Calculated properties

Within DFT (PBEsol), the ZrTiSi (100) surface in P4/nmm (7.5 Å thick layer) is found to have an electron work function of 3.8 eV.
Within SG4, a film, in (010) orientation, of Mg5CdS6 (thickness ≈ 11 Å, indexed as {110} in the underlying cubic cell, Te substituted for the outermost S) is found to have an electron work function of 3.8 eV.
Within r2SCAN meta-GGA, a (101) film of Co2PtNi2Al5 (about 8 Å thick (on the ordered crystal's own axes)) (remark: doubtful) is found to have an electron work function of 4.2 eV.
Within BEEF-vdW, the (010) surface of VMoAs4 in Cm (8.2 Å film) is found to have an electron work function of 4.8 eV.
Within HSE06 hybrid DFT, the (11-20) surface of Ru5Rh in P-6m2 (4.0 Å film) is found to have an electron work function of 4.3 eV.
Within r2SCAN+rVV10, the Sc4PdNi2Zn (10-10) surface in R-3m (6.5 Å thick layer) is found to have an electron work function of 3.5 eV.
the LaIrAl2 (11-20) surface in R3m (8.7 Å thick layer) was studied in HISS+SOC, where its electron work function equals 3.8 eV.
Within DFT (PBEsol), the Hf2MoRu (110) surface in P4/mmm (11.4 Å thick layer) is found to have an electron work function of 4.3 eV.
the YAuSi (001) surface in Pnma (15.4 Å thick layer) was studied in mBEEF, where its electron work function equals 3.2 eV.
the LaRhAgGa2 (100) surface in P4/nmm (4.3 Å thick layer) was studied in DFT (PBEsol), where its electron work function equals 3.8 eV.
Within HSE06 hybrid DFT, I substituting for Te in a sheet of GeTiTe3 (1 in 24) (remark: doubtful: the cells may be in different spin or electronic states, so their differences needn't come from the stated change) is found to have an electron work function of 4.5 eV.
Within r2SCAN meta-GGA, a (100) film of Ni2AuGa (about 9 Å thick (on the ordered crystal's own axes), with Pt for the outermost Ni) is found to have an electron work function of 4.9 eV.